Simulation summary

r2SCAN meta-GGA predicts that tetragonal SrCaTiO4 (space group No. 129) has a calculated density of 4.38 g cm⁻³ and an energy of cohesion of 6.18 eV/atom.